First-principles data

| Formula | Symmetry | Theory | Result |
|---|---|---|---|
| Na4Ag2I5Cl | C2/m | GGA-PBEsol | mean distance from Cl to its 6 nearest neighbours 2.980 Å; mean distance from I to its 6 nearest neighbours 3.126 Å |
| orthorhombic Fr3KBrCl3 | #38 | HSE06 | mean distance from Cl to its 6 nearest neighbours 3.522 Å |